compound; space group; method; result
HfGeSi2O8; Pmmm; PET-OMat-S (machine-learned potential); "shear modulus (Hill average) 124.8 GPa; Young's modulus (Hill average) 315.9 GPa; Poisson's ratio (Hill average) 0.265; longitudinal speed of sound in a polycrystal 7.960 km/s; transverse speed of sound in a polycrystal 4.498 km/s; elastic Debye temperature 696.9 K"
Be3ZnO4; Amm2; PBE; "shear modulus (Hill average) 80.39 GPa; Young's modulus (Hill average) 208.0 GPa; hole mass (harmonic mean over directions) 1.345 m_e"
MoRhIr2; P3m1; SevenNet-0 (machine-learned potential); "shear modulus (Hill average) 56.98 GPa; Young's modulus (Hill average) 160.4 GPa; elastic constant C11 365.4 GPa; elastic constant C12 271.4 GPa; elastic constant C13 228.5 GPa; elastic constant C33 410.6 GPa"
Al4HfC4; P-3m1; SevenNet-l3i5 (machine-learned potential); "shear modulus (Hill average) 118.5 GPa; Young's modulus (Hill average) 290.1 GPa; elastic constant C11 349.8 GPa; elastic constant C12 122.7 GPa; elastic constant C13 72.54 GPa; elastic constant C33 345.3 GPa"